Relaxed structures from a DFT study of Co on Ti's site in SrTiO3 (I4/mcm)

They can include metastable forms and reference structures, such as a clean host or a free molecule. Learned potentials proposed many of the starting structures, and made any amorphous part.

A periodic cell (CoO78Sr26Ti25, charge -2, net moment 3 μB), relaxed in HSE06:
130
Lattice="11.0356 -5.5178 0 8.2767 8.2767 3.913 -2.7588 2.759 11.7386" pbc="T T T"
Co 0.006 0.001 0.001
Sr 11.072 -2.783 1.926
Sr 2.779 0.001 1.921
Sr 8.313 -0.008 1.94
Sr 5.547 2.766 1.932
O 8.242 -2.66 1.967
O 5.464 -0.086 1.987
O 11.004 -0.092 1.979
O 2.762 2.872 1.992
O 9.54 -4.225 3.875
Ti 8.327 -2.765 3.922
Ti 5.566 0.011 3.881
Ti 11.074 0.013 3.867
O 4.01 1.289 3.876
O 9.535 1.275 3.878
O 15.053 1.266 3.873
O 6.779 1.447 3.863
O 12.3 1.446 3.858
O 1.27 1.458 3.886
Ti 2.807 2.771 3.874
Ti 8.318 2.781 3.869
Ti 13.817 2.801 3.87
Ti 5.548 5.561 3.866
Ti 11.032 5.571 3.863
O 9.619 6.723 3.862
O 6.739 6.921 3.863
O 4.188 -1.476 4.014
O 9.708 -1.472 3.982
O 6.935 -1.294 3.982
O 12.46 -1.305 3.991
O 4.183 4.028 4.027
O 9.731 4.009 4.013
O 15.234 4.043 3.99
O 6.957 4.193 4.002
O 12.502 4.184 4.004
O 8.24 -2.841 5.841
Sr 2.795 0.009 5.844
Sr 8.305 -0.012 5.849
Sr 13.821 0.006 5.834
Sr 5.555 2.767 5.842
Sr 11.078 2.76 5.84
Sr 16.607 2.772 5.828
Sr 13.832 5.529 5.84
Sr 8.306 5.551 5.813
Sr 11.052 -2.757 5.854
O 5.486 0.107 5.891
O 11.025 0.091 5.885
O 13.781 2.65 5.893
O 2.715 2.673 5.909
O 8.237 2.657 5.903
O 5.498 5.596 5.914
O 11.04 5.591 5.908
O 8.255 8.172 5.971
O 9.559 -1.284 7.74
O 6.778 -1.442 7.751
Ti 5.569 0.003 7.803
Ti 11.071 -0.016 7.783
Ti 2.806 2.766 7.788
Ti 8.329 2.764 7.779
Ti 13.843 2.755 7.78
O 12.305 4.046 7.789
O 1.261 4.059 7.793
O 6.779 4.053 7.798
O 4.017 4.219 7.791
O 9.538 4.215 7.771
O 15.057 4.21 7.76
Ti 5.57 5.524 7.787
Ti 11.092 5.521 7.784
Ti 8.331 8.279 7.776
Ti 8.306 -2.774 7.867
O 1.431 1.297 7.931
O 6.945 1.298 7.923
O 12.47 1.296 7.892
O 4.181 1.474 7.901
O 9.705 1.467 7.902
O 15.231 1.459 7.917
O 6.944 6.799 7.945
O 9.721 6.964 7.932
O 8.265 -2.657 9.689
O 5.47 -0.075 9.788
O 11.023 -0.061 9.79
Sr 2.789 0.008 9.765
Sr 8.308 -0.039 9.781
Sr 11.071 2.737 9.754
Sr -0.013 2.761 9.783
Sr 5.551 2.754 9.758
O 13.776 2.845 9.797
O 2.738 2.86 9.814
O 8.264 2.86 9.81
O 5.481 5.418 9.822
O 11.012 5.403 9.814
Sr 2.775 5.518 9.758
Sr 8.321 5.519 9.756
Sr 13.841 5.504 9.766
Sr 5.546 8.29 9.775
O 8.263 8.359 9.829
Ti 11.044 -0.058 11.703
Ti 5.588 -0.001 11.73
O 4.015 1.32 11.699
O 9.553 1.328 11.699
O 1.288 1.457 11.692
O 6.78 1.499 11.684
O 12.327 1.503 11.686
Ti 13.806 2.723 11.694
Ti 2.815 2.76 11.7
Ti 8.327 2.757 11.694
Ti 5.571 5.52 11.696
Ti 11.088 5.519 11.693
O 4.036 6.822 11.7
O 9.555 6.814 11.69
O 6.785 6.98 11.705
O 12.298 6.983 11.687
Ti 8.329 8.28 11.696
O 9.807 -1.393 11.822
O 6.924 -1.218 11.808
O 4.208 4.053 11.846
O 9.711 4.065 11.835
O 15.231 4.062 11.791
O 6.962 4.244 11.824
O 12.484 4.241 11.825
O 1.473 4.256 11.815
O 6.964 9.736 11.795
O 13.766 2.652 13.714
Sr 11.065 2.763 13.661
Sr 8.311 5.531 13.668
Sr 13.836 5.529 13.68
O 5.502 5.61 13.731
O 11.027 5.601 13.718
O 8.275 8.154 13.716
Sr 5.528 8.314 13.684

A periodic cell (CoO78Sr26Ti25, charge -1, net moment 4 μB), relaxed in HSE06:
130
Lattice="11.0356 -5.5178 0 8.2767 8.2767 3.913 -2.7588 2.759 11.7386" pbc="T T T"
O 8.276 -2.64 1.935
O 5.511 -0.07 1.926
O 11.038 -0.082 1.92
O 2.76 2.849 1.925
Sr 10.985 -2.794 1.971
Sr 2.687 -0.017 1.966
Sr 8.224 -0.008 1.984
Sr 5.46 2.747 1.978
O 4.086 1.328 3.825
O 9.61 1.318 3.825
O 15.145 1.328 3.831
O 12.377 1.445 3.807
O 6.849 1.461 3.811
O 9.641 6.81 3.85
O 6.865 6.985 3.835
O 9.596 -4.189 3.861
O 9.741 -1.432 3.949
O 6.972 -1.297 3.949
O 12.5 -1.307 3.942
O 1.336 1.463 3.857
Co 19.252 2.734 3.92
O 4.228 4.094 3.942
O 6.987 4.215 3.941
O 12.498 4.188 3.94
Ti 10.953 5.521 3.935
Ti 8.202 -2.762 3.958
O 4.223 -1.431 3.959
Ti 5.445 -0.004 3.96
Ti 10.966 -0.007 3.957
Ti 2.686 2.753 3.961
Ti 8.207 2.758 3.958
Ti 13.72 2.761 3.954
O 9.741 4.07 3.956
O 15.232 4.102 3.957
Ti 5.455 5.518 3.957
O 8.272 -2.822 5.83
O 5.533 0.115 5.832
O 11.059 0.103 5.83
O 2.775 2.696 5.838
O 8.277 2.675 5.833
O 13.8 2.671 5.836
O 5.545 5.611 5.837
Sr 10.976 -2.774 5.889
Sr 2.692 0 5.892
Sr 8.217 -0.001 5.899
Sr 13.74 -0.001 5.899
Sr 5.464 2.763 5.901
Sr 10.981 2.767 5.895
Sr 16.526 2.754 5.874
Sr 8.225 5.542 5.876
Sr 13.744 5.51 5.891
O 11.074 5.598 5.851
O 8.284 8.212 5.93
O 6.839 -1.423 7.731
O 9.609 -1.297 7.715
O 1.328 4.083 7.736
O 6.852 4.081 7.742
O 4.091 4.221 7.734
O 9.61 4.213 7.726
O 15.124 4.216 7.73
O 9.741 1.454 7.849
O 15.264 1.453 7.849
O 12.374 4.072 7.75
Ti 8.202 8.266 7.802
Ti 8.203 -2.759 7.877
Ti 5.444 -0.003 7.871
Ti 10.962 -0.006 7.867
O 1.466 1.333 7.872
O 6.98 1.331 7.869
O 12.502 1.321 7.866
O 4.217 1.462 7.851
Ti 2.688 2.756 7.875
Ti 8.205 2.757 7.875
Ti 13.726 2.751 7.869
Ti 5.447 5.517 7.876
Ti 10.963 5.513 7.857
O 6.976 6.837 7.891
O 9.746 6.959 7.88
O 8.287 -2.652 9.709
O 5.498 -0.062 9.742
O 11.028 -0.079 9.746
O 13.816 2.843 9.748
O 2.77 2.871 9.747
O 8.3 2.862 9.746
Sr 2.706 -0.009 9.815
Sr 8.223 -0.02 9.83
Sr -0.065 2.744 9.821
Sr 5.461 2.752 9.819
Sr 10.981 2.751 9.816
O 5.515 5.436 9.752
O 11.047 5.425 9.753
Sr 2.702 5.511 9.825
Sr 8.228 5.526 9.807
Sr 13.739 5.513 9.813
Sr 5.474 8.279 9.802
O 8.304 8.366 9.784
O 1.34 1.446 11.647
O 6.836 1.48 11.639
O 12.367 6.978 11.634
O 9.6 1.327 11.651
O 4.073 1.359 11.653
O 12.369 1.455 11.655
O 4.096 6.849 11.656
O 9.616 6.834 11.666
O 6.849 6.975 11.651
Ti 8.204 8.276 11.74
O 9.705 -1.43 11.781
O 6.919 -1.246 11.779
Ti 5.494 -0.046 11.791
Ti 10.966 -0.041 11.787
Ti 2.715 2.718 11.785
Ti 8.213 2.745 11.786
Ti 13.728 2.751 11.782
O 4.204 4.107 11.785
O 9.74 4.087 11.782
O 15.252 4.09 11.761
O 1.429 4.21 11.766
O 6.977 4.219 11.767
O 12.503 4.207 11.768
Ti 5.454 5.512 11.789
Ti 10.97 5.51 11.779
O 6.978 9.73 11.765
O 13.815 2.691 13.663
Sr 10.984 2.753 13.723
Sr 8.225 5.525 13.719
Sr 13.76 5.514 13.737
O 5.539 5.618 13.663
O 11.073 5.608 13.661
O 8.288 8.195 13.668
Sr 5.472 8.293 13.725

A periodic cell (CoO78Sr26Ti25, net moment 1 μB), relaxed in HSE06:
130
Lattice="11.0356 -5.5178 0 8.2767 8.2767 3.913 -2.7588 2.759 11.7386" pbc="T T T"
Sr 11.011 -2.816 1.941
O 8.34 -2.698 1.915
O 5.567 -0.062 1.909
O 11.084 -0.06 1.913
O 2.802 2.824 1.91
Sr 2.697 0.005 1.952
Sr 8.261 0.002 1.984
Sr 5.5 2.765 1.984
O 9.674 -4.166 3.836
O 1.396 1.431 3.822
O 4.162 1.358 3.83
O 6.917 1.432 3.817
O 9.681 1.357 3.827
O 12.438 1.43 3.828
O 15.198 1.366 3.831
O 6.959 6.983 3.847
Ti 8.243 -2.764 3.949
O 4.233 -1.403 3.928
O 9.749 -1.403 3.928
O 6.995 -1.335 3.915
O 12.515 -1.329 3.925
O 4.24 4.135 3.915
O 9.736 4.134 3.923
O 15.257 4.12 3.922
O 6.985 4.188 3.918
O 12.484 4.193 3.917
O 9.644 6.912 3.851
Ti 5.479 -0.001 3.951
Ti 11.003 -0.01 3.952
Ti 2.718 2.754 3.951
Ti 8.245 2.758 3.959
Ti 13.771 2.755 3.961
Ti 5.497 5.519 3.955
Ti 11.006 5.526 3.964
O 8.321 -2.809 5.845
O 5.581 0.071 5.826
O 11.082 0.067 5.83
O 2.811 2.702 5.82
O 8.323 2.692 5.822
O 13.834 2.713 5.825
Sr 16.617 2.763 5.84
O 5.566 5.591 5.823
O 11.091 5.602 5.822
O 8.312 8.24 5.755
Sr 11.015 -2.753 5.898
Sr 2.745 -0.001 5.896
Sr 8.258 -0.002 5.898
Sr 13.782 0.004 5.895
Sr 5.502 2.765 5.895
Sr 11.018 2.762 5.893
Sr 13.782 5.517 5.896
Sr 8.259 5.582 5.853
O 1.397 4.103 7.745
O 6.911 4.105 7.741
O 12.43 4.11 7.744
O 4.154 4.188 7.738
O 9.673 4.191 7.73
O 6.919 -1.418 7.765
O 9.67 -1.336 7.765
O 1.47 1.348 7.824
O 6.993 1.35 7.838
O 12.511 1.35 7.836
O 4.235 1.42 7.833
O 9.756 1.425 7.835
O 15.265 1.427 7.831
O 15.19 4.192 7.752
O 6.992 6.874 7.817
O 9.745 6.953 7.811
Ti 8.244 -2.76 7.873
Ti 5.484 0.004 7.868
Ti 10.998 0.008 7.868
Ti 2.721 2.765 7.869
Ti 8.237 2.767 7.868
Ti 13.769 2.759 7.865
Ti 5.484 5.524 7.864
Ti 10.999 5.514 7.867
Ti 8.247 8.276 7.869
O 5.565 -0.06 9.743
O 11.087 -0.06 9.746
O 2.817 2.823 9.739
O 8.331 2.841 9.737
O 13.841 2.829 9.741
O 5.568 5.465 9.733
O 11.068 5.469 9.733
O 8.323 8.347 9.716
O 8.322 -2.708 9.789
Sr 2.745 0.005 9.813
Sr 8.256 -0.029 9.83
Sr -0.039 2.765 9.823
Sr 5.504 2.767 9.809
Sr 11.018 2.764 9.81
Sr 2.741 5.523 9.808
Sr 8.259 5.52 9.81
Sr 13.778 5.523 9.811
Sr 5.5 8.281 9.807
O 1.397 1.426 11.643
O 6.926 1.408 11.649
O 6.916 6.944 11.642
O 12.431 6.947 11.643
O 7.016 -1.394 11.738
O 9.7 -1.422 11.745
O 4.173 1.335 11.666
O 9.676 1.345 11.652
O 12.424 1.417 11.669
Co -2.748 2.765 11.736
O 4.222 4.112 11.745
O 1.455 4.167 11.746
O 6.982 4.171 11.747
O 12.501 4.178 11.741
O 4.147 6.863 11.652
O 9.668 6.871 11.661
O 6.988 9.702 11.745
Ti 5.487 0.003 11.774
Ti 10.988 0.003 11.776
Ti 2.718 2.771 11.783
Ti 8.243 2.764 11.783
Ti 13.76 2.765 11.783
O 9.747 4.112 11.752
O 15.266 4.109 11.751
Ti 5.482 5.532 11.787
Ti 11.008 5.523 11.792
Ti 8.244 8.278 11.793
O 5.571 5.598 13.647
O 13.852 2.718 13.654
Sr 11.02 2.763 13.726
Sr 8.261 5.521 13.731
O 11.083 5.6 13.651
O 8.306 8.236 13.651
Sr 13.831 5.523 13.764
Sr 5.502 8.322 13.758

A periodic cell (CoO78Sr26Ti25, charge +1, net moment 2 μB), relaxed in HSE06:
130
Lattice="11.0356 -5.5178 0 8.2767 8.2767 3.913 -2.7588 2.759 11.7386" pbc="T T T"
Co 0.019 0.001 0.005
O 8.363 -2.735 1.902
O 5.562 -0.032 1.912
O 11.079 -0.031 1.918
O 2.812 2.827 1.925
Sr 11.026 -2.797 1.969
Sr 2.71 -0.001 1.97
Sr 8.272 0.014 2.005
Sr 5.512 2.757 1.992
O 1.399 1.43 3.838
O 4.164 1.374 3.849
O 6.926 1.438 3.845
O 9.689 1.394 3.849
O 12.442 1.447 3.846
O 15.191 1.371 3.849
O 9.69 -4.147 3.86
O 4.224 -1.386 3.918
O 9.738 -1.377 3.915
O 6.985 -1.337 3.889
O 12.505 -1.323 3.918
O 4.235 4.143 3.923
O 15.296 4.106 3.905
O 6.971 4.201 3.909
O 9.717 4.188 3.907
O 12.485 4.227 3.92
O 6.95 6.999 3.863
O 9.54 7.036 3.851
Ti 8.26 -2.774 3.957
Ti 5.491 -0.011 3.958
Ti 11.031 -0.026 3.962
Ti 2.729 2.727 3.961
Ti 8.278 2.736 3.968
Ti 13.846 2.688 3.965
Ti 11.119 5.441 3.965
Ti 5.518 5.455 3.969
O 8.323 -2.783 5.838
O 5.574 0.057 5.832
O 11.086 0.058 5.832
O 2.809 2.72 5.83
O 8.327 2.732 5.829
O 13.84 2.744 5.825
O 5.565 5.582 5.832
O 11.06 5.622 5.817
O 8.302 8.246 5.768
Sr 11.024 -2.753 5.911
Sr 2.759 -0.009 5.913
Sr 8.27 -0.007 5.902
Sr 13.793 -0.018 5.917
Sr 5.516 2.743 5.916
Sr 11.038 2.734 5.914
Sr 16.619 2.751 5.874
Sr 13.8 5.515 5.935
Sr 8.281 5.561 5.87
O 12.436 4.135 7.749
O 6.926 -1.399 7.762
O 9.684 -1.338 7.771
O 1.46 1.363 7.824
O 4.228 1.409 7.846
O 6.983 1.367 7.825
O 9.743 1.421 7.825
O 12.499 1.371 7.82
O 15.252 1.424 7.824
O 1.41 4.12 7.768
O 6.922 4.123 7.766
O 4.167 4.179 7.762
O 9.684 4.19 7.757
O 15.201 4.19 7.767
O 6.979 6.891 7.826
O 9.732 6.958 7.815
Ti 8.25 -2.761 7.871
Ti 5.5 -0.005 7.874
Ti 11.006 0.006 7.877
Ti 2.727 2.76 7.881
Ti 8.248 2.767 7.874
Ti 13.778 2.754 7.872
Ti 5.493 5.519 7.872
Ti 11.006 5.511 7.877
Ti 8.255 8.263 7.912
O 8.329 2.819 9.745
O 13.834 2.819 9.743
O 5.564 5.488 9.744
O 11.07 5.499 9.743
O 8.327 8.331 9.736
O 8.321 -2.711 9.757
O 5.597 -0.059 9.763
Sr 2.757 0.004 9.782
Sr 8.277 -0.007 9.809
O 11.085 -0.031 9.751
Sr -0.036 2.775 9.813
O 2.814 2.808 9.752
Sr 5.509 2.786 9.8
Sr 11.024 2.768 9.815
Sr 2.746 5.534 9.809
Sr 8.265 5.512 9.824
Sr 13.784 5.519 9.818
Sr 5.498 8.277 9.819
O 7.121 -1.465 11.718
O 4.149 1.329 11.684
O 6.933 1.379 11.669
O 9.682 1.365 11.676
O 12.428 1.427 11.686
O 1.348 1.463 11.663
O 4.219 4.112 11.739
O 9.731 4.13 11.746
O 15.252 4.122 11.733
O 1.466 4.194 11.74
O 6.968 4.157 11.738
O 12.489 4.181 11.742
O 4.151 6.873 11.676
O 6.925 6.937 11.673
O 9.674 6.892 11.7
O 12.44 6.945 11.676
O 6.977 9.696 11.723
O 9.727 -1.397 11.754
Ti 10.992 0.017 11.789
Ti 5.44 0.057 11.769
Ti 2.694 2.803 11.787
Ti 8.244 2.76 11.787
Ti 13.763 2.766 11.792
Ti 5.481 5.527 11.793
Ti 11.011 5.519 11.802
Ti 8.242 8.278 11.81
Sr 11.024 2.749 13.722
O 13.847 2.747 13.666
Sr 8.27 5.494 13.72
Sr 13.832 5.508 13.741
O 5.567 5.58 13.655
O 11.076 5.593 13.664
O 8.285 8.292 13.675
Sr 5.508 8.304 13.753

A periodic cell (CoO78Sr26Ti25, net moment 1 μB), relaxed in HSE06:
130
Lattice="11.0356 -5.5178 0 8.2767 8.2767 3.913 -2.7588 2.759 11.7386" pbc="T T T"
Co 0.015 0.01 0.005
Sr 11.015 -2.812 1.948
O 8.344 -2.695 1.922
O 5.571 -0.058 1.916
O 11.087 -0.056 1.92
O 2.807 2.826 1.917
Sr 2.701 0.008 1.959
Sr 8.265 0.005 1.991
Sr 5.504 2.768 1.991
O 9.678 -4.163 3.844
O 1.4 1.435 3.83
O 4.165 1.36 3.838
O 6.921 1.436 3.824
O 9.684 1.36 3.834
O 12.442 1.434 3.835
O 15.202 1.369 3.839
O 4.238 -1.4 3.935
O 9.754 -1.401 3.935
O 7 -1.331 3.922
O 12.52 -1.325 3.931
O 4.244 4.138 3.922
O 9.741 4.137 3.93
O 15.262 4.122 3.929
O 6.989 4.191 3.924
O 12.489 4.197 3.923
O 9.648 6.915 3.859
O 6.963 6.987 3.855
Ti 8.247 -2.761 3.956
Ti 5.483 0.002 3.958
Ti 11.007 -0.007 3.959
Ti 2.722 2.757 3.958
Ti 8.249 2.761 3.966
Ti 13.775 2.759 3.968
Ti 5.501 5.522 3.962
Ti 11.011 5.529 3.971
O 5.585 0.074 5.833
O 11.087 0.07 5.837
O 2.815 2.706 5.828
O 8.326 2.696 5.829
O 13.838 2.717 5.833
Sr 16.621 2.766 5.847
O 5.57 5.594 5.83
O 11.095 5.605 5.829
O 8.316 8.243 5.763
O 8.325 -2.805 5.852
Sr 11.019 -2.75 5.905
Sr 2.748 0.002 5.903
Sr 8.262 0.002 5.905
Sr 13.786 0.007 5.902
Sr 5.506 2.768 5.902
Sr 11.022 2.765 5.9
Sr 13.786 5.52 5.903
Sr 8.263 5.585 5.86
O 6.914 4.107 7.749
O 4.157 4.192 7.745
O 9.676 4.195 7.738
O 6.922 -1.415 7.773
O 9.674 -1.332 7.772
O 1.475 1.351 7.831
O 4.239 1.424 7.84
O 6.997 1.352 7.845
O 9.761 1.428 7.841
O 12.515 1.352 7.843
O 15.27 1.431 7.838
O 1.401 4.106 7.753
O 12.433 4.113 7.752
O 15.194 4.196 7.759
O 6.997 6.876 7.825
O 9.75 6.957 7.818
Ti 8.248 -2.756 7.88
Ti 5.488 0.008 7.875
Ti 11.002 0.012 7.875
Ti 2.725 2.768 7.876
Ti 8.241 2.771 7.875
Ti 13.773 2.762 7.872
Ti 5.488 5.528 7.87
Ti 11.003 5.518 7.874
Ti 8.251 8.279 7.876
O 2.821 2.826 9.746
O 8.335 2.843 9.744
O 13.846 2.832 9.748
O 5.571 5.469 9.74
O 11.072 5.472 9.741
O 8.328 8.35 9.723
O 8.326 -2.706 9.796
O 5.568 -0.056 9.75
O 11.091 -0.056 9.754
Sr 2.749 0.008 9.82
Sr 8.26 -0.026 9.837
Sr -0.035 2.768 9.83
Sr 5.508 2.77 9.816
Sr 11.022 2.767 9.817
Sr 2.745 5.527 9.815
Sr 8.263 5.523 9.817
Sr 13.782 5.526 9.818
Sr 5.505 8.284 9.814
O 6.919 6.948 11.65
O 7.021 -1.391 11.745
O 4.176 1.338 11.674
O 9.679 1.348 11.66
O 1.4 1.43 11.65
O 6.929 1.412 11.657
O 12.427 1.42 11.676
O 12.506 4.182 11.748
O 4.15 6.866 11.66
O 9.671 6.873 11.669
O 12.434 6.951 11.651
O 9.705 -1.419 11.752
Ti 5.491 0.007 11.781
Ti 10.991 0.006 11.783
Ti 2.722 2.774 11.79
Ti 8.247 2.767 11.79
Ti 13.764 2.769 11.79
O 4.227 4.115 11.752
O 9.751 4.114 11.759
O 15.271 4.112 11.758
O 1.46 4.171 11.752
O 6.986 4.175 11.754
Ti 5.486 5.535 11.794
Ti 11.012 5.527 11.799
Ti 8.248 8.281 11.8
O 6.993 9.706 11.751
O 13.855 2.722 13.661
Sr 11.024 2.766 13.733
Sr 8.265 5.524 13.738
O 5.576 5.6 13.654
O 11.087 5.602 13.658
O 8.309 8.24 13.658
Sr 13.835 5.526 13.772
Sr 5.506 8.325 13.765

A periodic cell (CoO78Sr26Ti25, net moment 3 μB), relaxed in HSE06:
130
Lattice="11.0356 -5.5178 0 8.2767 8.2767 3.913 -2.7588 2.759 11.7386" pbc="T T T"
Sr 11.003 -2.782 1.931
O 8.261 -2.677 1.913
Sr 2.703 -0.001 1.929
O 5.528 -0.032 1.898
O 11.059 -0.045 1.897
Sr 5.506 2.739 1.948
O 2.716 2.778 1.892
Sr 8.238 0.003 1.96
O 9.601 -4.19 3.849
O 4.097 1.343 3.81
O 9.624 1.328 3.818
O 12.407 1.423 3.82
O 15.208 1.36 3.817
O 6.854 1.473 3.823
O 9.646 6.822 3.834
Ti 8.222 -2.744 3.935
O 4.223 -1.425 3.897
O 9.739 -1.431 3.893
O 6.975 -1.299 3.912
O 12.502 -1.316 3.902
Ti 5.452 0.007 3.934
Ti 10.984 0 3.933
O 1.338 1.454 3.875
Ti 2.667 2.73 3.935
Ti 8.231 2.773 3.938
Ti 13.74 2.775 3.936
O 4.231 4.112 3.872
O 9.739 4.078 3.895
O 15.215 4.121 3.9
O 12.486 4.173 3.908
O 7.002 4.251 3.896
Ti 5.432 5.465 3.922
Ti 10.973 5.531 3.915
O 7.004 7.108 3.857
O 8.287 -2.797 5.807
O 5.519 0.078 5.807
O 11.048 0.064 5.811
O 2.795 2.728 5.807
O 8.297 2.715 5.808
O 13.814 2.693 5.819
Sr 16.538 2.762 5.842
O 5.564 5.599 5.794
O 11.061 5.567 5.825
Sr 10.986 -2.762 5.867
Sr 2.7 -0.002 5.875
Sr 8.232 0.021 5.87
Sr 13.738 0.008 5.883
Sr 5.475 2.749 5.891
Sr 10.995 2.781 5.867
Sr 13.757 5.522 5.866
Sr 8.242 5.551 5.853
O 8.299 8.235 5.906
O 6.846 -1.431 7.718
O 9.605 -1.314 7.719
O 1.33 4.08 7.729
O 6.859 4.081 7.732
O 12.382 4.068 7.74
O 4.1 4.214 7.722
O 9.622 4.203 7.742
O 15.122 4.205 7.75
Ti 8.256 -2.692 7.848
Ti 10.995 0.034 7.849
O 1.464 1.33 7.812
O 6.978 1.33 7.805
O 12.487 1.307 7.828
O 4.215 1.45 7.815
O 9.74 1.439 7.815
O 15.257 1.441 7.813
Ti 2.693 2.765 7.847
Ti 13.749 2.78 7.847
Ti 5.456 5.525 7.847
Ti 10.97 5.531 7.834
O 6.972 6.837 7.843
O 9.745 6.954 7.845
Ti 8.2 8.268 7.781
Ti 5.454 0.014 7.853
Ti 8.211 2.772 7.853
O 8.264 -2.698 9.681
O 11.009 -0.081 9.741
O 5.522 -0.03 9.719
O 2.763 2.841 9.72
O 8.289 2.819 9.723
O 13.788 2.79 9.734
O 5.522 5.461 9.724
O 11.073 5.459 9.729
Sr 2.716 -0.001 9.794
Sr 8.241 0.006 9.81
Sr -0.035 2.76 9.803
Sr 5.472 2.761 9.801
Sr 11 2.8 9.778
Sr 2.746 5.521 9.786
Sr 8.232 5.534 9.785
Sr 13.753 5.547 9.781
Sr 5.503 8.29 9.766
O 8.29 8.331 9.756
O 9.588 1.286 11.645
O 4.088 1.366 11.642
O 4.084 6.843 11.648
Co 8.269 -2.741 11.723
O 9.552 -1.558 11.728
O 6.911 -1.271 11.743
O 1.358 1.423 11.65
O 12.344 1.415 11.69
O 6.842 1.468 11.655
O 4.176 4.119 11.729
O 9.743 4.072 11.72
O 15.241 4.074 11.687
O 1.366 4.168 11.724
O 6.966 4.204 11.729
O 12.499 4.179 11.735
O 9.62 6.826 11.653
O 6.847 6.966 11.655
O 12.377 6.962 11.651
Ti 8.213 8.292 11.719
O 6.971 9.718 11.728
Ti 5.505 -0.029 11.77
Ti 11.085 0.093 11.755
Ti 2.731 2.726 11.76
Ti 8.221 2.761 11.765
Ti 13.83 2.847 11.758
Ti 5.464 5.531 11.765
Ti 10.978 5.527 11.756
O 5.524 5.583 13.636
O 11.057 5.566 13.638
O 8.302 8.223 13.64
Sr 10.989 2.798 13.705
O 13.868 2.753 13.652
Sr 8.238 5.534 13.699
Sr 13.78 5.553 13.723
Sr 5.518 8.312 13.704

A periodic cell (CoO78Sr26Ti25, charge -1, net moment 4 μB), relaxed in HSE06:
130
Lattice="11.0356 -5.5178 0 8.2767 8.2767 3.913 -2.7588 2.759 11.7386" pbc="T T T"
Sr 11.022 -2.809 1.948
O 8.347 -2.666 1.906
O 5.547 -0.091 1.906
O 11.078 -0.108 1.902
O 2.788 2.844 1.906
Sr 2.713 -0.003 1.957
Sr 8.26 -0.01 1.97
Sr 5.494 2.764 1.976
O 4.143 1.343 3.799
O 9.667 1.342 3.796
O 15.182 1.345 3.814
O 6.904 1.436 3.785
O 12.422 1.436 3.775
O 9.634 6.883 3.84
O 6.911 6.964 3.825
O 9.649 -4.177 3.858
Ti 8.239 -2.769 3.942
O 9.758 -1.413 3.939
O 6.993 -1.321 3.918
O 12.523 -1.32 3.939
Ti 5.481 -0.004 3.944
Ti 11.003 -0.005 3.94
O 1.391 1.451 3.858
Ti 8.24 2.758 3.944
Ti 13.756 2.757 3.94
O 4.247 4.117 3.93
O 15.253 4.111 3.949
O 6.994 4.186 3.936
O 12.493 4.187 3.931
Ti 10.983 5.537 3.919
Ti 5.52 5.551 3.949
O 4.241 -1.419 3.953
Ti 2.734 2.763 3.952
O 9.741 4.113 3.951
O 8.299 -2.835 5.799
O 5.571 0.12 5.813
O 11.098 0.113 5.812
O 2.823 2.686 5.83
O 8.314 2.657 5.817
O 13.823 2.663 5.815
Sr 16.579 2.76 5.848
O 5.574 5.617 5.829
O 11.087 5.63 5.829
Sr 11.017 -2.772 5.866
Sr 2.73 0.004 5.882
Sr 8.252 -0.002 5.878
Sr 13.789 -0.002 5.883
Sr 5.5 2.773 5.885
Sr 11.013 2.771 5.877
Sr 13.771 5.514 5.875
Sr 8.261 5.561 5.853
O 8.326 8.194 5.957
O 6.885 -1.416 7.692
O 9.66 -1.315 7.674
O 1.381 4.09 7.718
O 6.9 4.09 7.719
O 12.42 4.088 7.718
O 4.142 4.199 7.721
O 9.66 4.196 7.701
O 15.171 4.195 7.698
Ti 8.239 -2.756 7.849
Ti 10.997 -0.004 7.847
O 9.765 1.435 7.843
O 15.279 1.433 7.844
Ti 8.244 8.268 7.79
Ti 5.483 -0.009 7.855
O 1.489 1.342 7.874
O 7.003 1.338 7.863
O 12.52 1.33 7.854
O 4.243 1.436 7.851
Ti 2.728 2.76 7.864
Ti 8.239 2.758 7.862
Ti 13.759 2.753 7.852
Ti 5.487 5.52 7.868
Ti 10.994 5.514 7.851
O 6.99 6.845 7.907
O 9.767 6.941 7.894
O 8.323 -2.659 9.656
O 5.555 -0.099 9.73
O 11.062 -0.105 9.73
O 13.836 2.846 9.727
O 2.818 2.866 9.74
O 8.337 2.87 9.731
O 5.549 5.415 9.744
O 11.079 5.409 9.743
Sr 2.736 -0.002 9.803
Sr 8.26 -0.035 9.819
Sr -0.033 2.746 9.797
Sr 5.5 2.75 9.808
Sr 11.017 2.752 9.803
Sr 2.735 5.515 9.805
Sr 8.263 5.527 9.798
Sr 13.771 5.511 9.798
Sr 5.509 8.277 9.784
O 8.349 8.366 9.793
O 4.149 1.336 11.641
O 9.661 1.332 11.622
O 1.385 1.432 11.625
O 6.909 1.425 11.611
O 12.411 1.421 11.636
O 4.137 6.847 11.629
O 6.898 6.947 11.636
O 12.415 6.958 11.608
Co -2.748 2.763 11.73
O 15.264 4.087 11.731
O 9.662 6.843 11.669
Ti 8.236 8.283 11.715
O 6.995 9.711 11.736
O 6.976 -1.358 11.764
O 9.705 -1.427 11.774
Ti 5.519 -0.038 11.771
Ti 10.991 -0.024 11.769
Ti 2.736 2.743 11.774
Ti 8.248 2.751 11.775
Ti 13.764 2.761 11.77
O 4.228 4.102 11.783
O 9.759 4.094 11.78
O 1.455 4.177 11.757
O 6.993 4.18 11.766
O 12.517 4.181 11.762
Ti 5.481 5.522 11.779
Ti 11.004 5.516 11.774
O 13.851 2.683 13.644
O 5.57 5.628 13.649
O 11.11 5.619 13.65
Sr 11.029 2.755 13.719
Sr 8.255 5.54 13.707
Sr 13.819 5.514 13.745
O 8.292 8.216 13.67
Sr 5.506 8.321 13.727
